Calculated properties

Task: estimate the r²SCAN result for a Zn atom (bonded to 5 O; 3.44 Å from the defect) at an O vacancy holding one H (charge +1; as H on metal; the missing O was bonded to 1 In and 3 Zn; nearest metals In at 1.9 Å, Zn at 2.0 Å, Zn at 2.0 Å, Zn at 2.3 Å and Zn at 3.4 Å) in amorphous In-Zn mixed oxide with a molar In-to-Zn ratio of 1:3 (remark: such values missed their lab check; a learned potential made the glass; includes a lasting rearrangement of the glass).
Answer: electric quadrupole interaction constant C_Q(⁶⁷Zn) -14.3 MHz and asymmetry parameter η of the electric field gradient tensor 0.64

Task: estimate the r²SCAN result for a Zn atom (bonded to 4 O at 1.87 to 2.02 Å) in reduced-density amorphous InGaZnO₄ (ρ = 5.24 g cm⁻³) (quenched sample no. 3, free of defects) (remark: such values missed their lab check; a learned potential made the glass).
Answer: electric quadrupole interaction constant C_Q(⁶⁷Zn) 29.8 MHz and asymmetry parameter η of the electric field gradient tensor 0.57

Task: estimate the r²SCAN result for a Zn atom (neighbours O at 1.95, 1.99, 2.01 and 2.06 Å; H at 1.86 Å; nearest metal Zn at 2.85 Å; 1.86 Å from the defect) at interstitial H (charge -1; as H on metal; nearest metals Zn at 1.9 Å, In at 2.0 Å, In at 2.2 Å, Zn at 3.2 Å and Ga at 3.3 Å) in amorphous In-Ga-Zn oxide (In:Ga:Zn = 5:1:6) (remark: such values missed their lab check; a learned potential made the glass; usually not the lowest form at this charge).
Answer: electric quadrupole interaction constant C_Q(⁶⁷Zn) -14.2 MHz and asymmetry parameter η of the electric field gradient tensor 0.51

Q: What does r²SCAN give for a Zn atom (bonded to 4 O; 3.71 Å from the defect) at interstitial H (charge +1; as a hydroxyl; nearest metals Zn at 2.4 Å, Zn at 2.6 Å, Zn at 2.9 Å, In at 2.9 Å and In at 3.4 Å) in amorphous In-Ga-Zn oxide (In:Ga:Zn = 1:1:2) (remark: such values missed their lab check; a learned potential made the glass)?
A: The electric quadrupole interaction constant C_Q(⁶⁷Zn) is 26.6 MHz and the asymmetry parameter η of the electric field gradient tensor is 0.53.

Q: What does r²SCAN give for a Zn atom (bonded to 4 O; 3.30 Å from the defect) at interstitial H (charge -1; as H on metal; nearest metals Zn at 1.7 Å, Zn at 1.9 Å, Ga at 2.4 Å, Ga at 3.2 Å and Zn at 3.3 Å) in amorphous Ga-Zn oxide (Ga:Zn = 1:1) (remark: such values missed their lab check; a learned potential made the glass; usually not the lowest form at this charge; the sign means little, as η is near 1)?
A: The electric quadrupole interaction constant C_Q(⁶⁷Zn) is -21.9 MHz and the asymmetry parameter η of the electric field gradient tensor is 0.96.

Task: estimate the r²SCAN result for a Zn atom (bonded to 4 O; to 5 O without the defect; 2.11 Å from the defect) at an O vacancy (charge 0; the missing O was bonded to 1 Ga and 3 Zn; nearest metals Zn at 2.1 Å, Zn at 2.1 Å, Zn at 2.5 Å, Ga at 2.6 Å and Ga at 3.1 Å) in non-crystalline In–Ga–Zn oxide with [In]:[Ga]:[Zn] = 1:3:6 (remark: such values missed their lab check; a learned potential made the glass).
Answer: electric quadrupole interaction constant C_Q(⁶⁷Zn) 22.6 MHz and asymmetry parameter η of the electric field gradient tensor 0.59

Task: estimate the r²SCAN result for a Zn atom (bonded to 5 O; 3.94 Å from the defect) at an O vacancy holding one H (charge -1; as H on metal; the missing O was bonded to 1 In, 1 Ga and 2 Zn; nearest metals Zn at 1.6 Å, In at 2.0 Å, In at 2.2 Å, Zn at 2.3 Å and Ga at 3.0 Å) in non-crystalline In–Ga–Zn oxide with [In]:[Ga]:[Zn] = 4:2:3 (remark: such values missed their lab check; a learned potential made the glass; it may ionize in a larger cell; metals trap two of the electrons, and in HSE06 such forms are almost never as stable as charge +1).
Answer: electric quadrupole interaction constant C_Q(⁶⁷Zn) 13.5 MHz and asymmetry parameter η of the electric field gradient tensor 0.68

Task: estimate the LAK on r2SCAN geometries result for a Zn atom (bonded to 4 O at 1.94 to 2.00 Å) in non-crystalline In–Ga–Zn oxide with [In]:[Ga]:[Zn] = 3:1:2 (quenched sample no. 4, free of defects) (remark: such values missed their lab check; a learned potential made the glass).
Answer: electric quadrupole interaction constant C_Q(⁶⁷Zn) 22.0 MHz

Task: estimate the HSE06 on r2SCAN geometries result for a Zn atom (bonded to 4 O at 1.92 to 2.10 Å) in amorphous In-Zn mixed oxide with a molar In-to-Zn ratio of 1:1 (quenched sample no. 1, free of defects) (remark: such values missed their lab check; a learned potential made the glass).
Answer: electric quadrupole interaction constant C_Q(⁶⁷Zn) -21.0 MHz

Q: What does r2SCAN with semicore states give for a Zn atom (bonded to 4 O at 1.94 to 2.01 Å) in amorphous Ga-Zn mixed oxide with a molar Ga-to-Zn ratio of 1:5 (quenched sample no. 1, free of defects) (remark: such values missed their lab check; a learned potential made the glass)?
A: The electric quadrupole interaction constant C_Q(⁶⁷Zn) is 22.3 MHz.

Task: estimate the HSE06 on r2SCAN geometries result for a Zn atom (bonded to 5 O at 1.97 to 2.40 Å) in amorphous In-Zn mixed oxide with a molar In-to-Zn ratio of 1:5 (quenched sample no. 2, free of defects) (remark: such values missed their lab check; a learned potential made the glass).
Answer: electric quadrupole interaction constant C_Q(⁶⁷Zn) 9.6 MHz